Computed values

HSE06 gives TaNb2Mo3 (P4/mmm) a near-Fermi-level density of states (DOS, window half-width ≈ 0.2 eV) of 0.583 states/eV per atom, a VRH shear modulus G of 66.17 GPa, an E_VRH of 181.8 GPa, an elastic tensor component C11 of 409.6 GPa, an elastic tensor component C12 of 157.5 GPa and an elastic tensor component C13 of 154.1 GPa. LDA predicts that CrFe4Co (F-43m, cubic) (on the lattice of CrFe4Pd) has a near-Fermi-level density of states (DOS, window half-width ≈ 0.2 eV) of 1.977 states/eV per atom, a spin polarization P close to the Fermi level of 22.26 % and a largest on-site spin moment of 2.667 μB. r2SCAN predicts that Ge2Sn (Imm2, orthorhombic) has a near-Fermi-level density of states (DOS, window half-width ≈ 0.2 eV) of 0.018 states/eV per atom. BEEF-vdW predicts that W5Ta4 (C2/m, monoclinic) has a near-Fermi-level density of states (DOS, window half-width ≈ 0.2 eV) of 0.593 states/eV per atom. PBEsol predicts that Ti2VSi3 (Amm2, orthorhombic) has a near-Fermi-level density of states (DOS, window half-width ≈ 0.2 eV) of 0.646 states/eV per atom. r2SCAN gives MgTi5 (P-6m2, hexagonal) a near-Fermi-level density of states (DOS, window half-width ≈ 0.2 eV) of 0.870 states/eV per atom. PBEsol gives WPtAg (P4/nmm) (+2.4% biaxial strain in the (001) plane, other dimensions held) a near-Fermi-level density of states (DOS, window half-width ≈ 0.2 eV) of 0.409 states/eV per atom, a strain energy of 27.80 meV/atom and a direction-averaged in-plane stress σip (positive for tension) of 11.02 GPa. PBEsol predicts that NiRhF6 (R-3) (+2.4% biaxial strain in the (0001) plane, other dimensions held) has a near-Fermi-level density of states (DOS, window half-width ≈ 0.2 eV) of 0.727 states/eV per atom, a spin polarization P close to the Fermi level of -71.97 %, a largest on-site spin moment of 1.740 μB, a strain energy of 3.097 meV/atom and a direction-averaged in-plane stress σip (positive for tension) of 1.700 GPa. LDA predicts that LuCoIrGe2 (I-4m2, tetragonal) (+0.75% biaxial strain in the (001) plane) has a near-Fermi-level density of states (DOS, window half-width ≈ 0.2 eV) of 0.529 states/eV per atom. r2SCAN+rVV10 predicts that Ti4C3O (Cmmm, orthorhombic) has a near-Fermi-level density of states (DOS, window half-width ≈ 0.2 eV) of 0.306 states/eV per atom. PBEsol gives Ti5Mo (Cmmm, orthorhombic) a near-Fermi-level density of states (DOS, window half-width ≈ 0.2 eV) of 1.464 states/eV per atom. vdW-DF-C09 gives NaCs4NBr2 (R-3m, rhombohedral) a near-Fermi-level density of states (DOS, window half-width ≈ 0.2 eV) of 0.721 states/eV per atom. LDA gives ZrGaSe (P4/nmm, tetragonal) a near-Fermi-level density of states (DOS, window half-width ≈ 0.2 eV) of 0.494 states/eV per atom. r2SCAN gives V4CrMn (P4/mmm) a near-Fermi-level density of states (DOS, window half-width ≈ 0.2 eV) of 0.833 states/eV per atom. PBEsol gives V2PdAsS4 (P-3m1) a near-Fermi-level density of states (DOS, window half-width ≈ 0.2 eV) of 0.465 states/eV per atom, a VRH shear modulus G of 44.29 GPa, an E_VRH of 117.2 GPa, an elastic tensor component C11 of 169.5 GPa, an elastic tensor component C12 of 58.73 GPa and an elastic tensor component C13 of 58.20 GPa. HSE06 predicts that AlNb2B6 (P6/mmm, hexagonal) (on the lattice of MgNb2B6) has a near-Fermi-level density of states (DOS, window half-width ≈ 0.2 eV) of 0.215 states/eV per atom.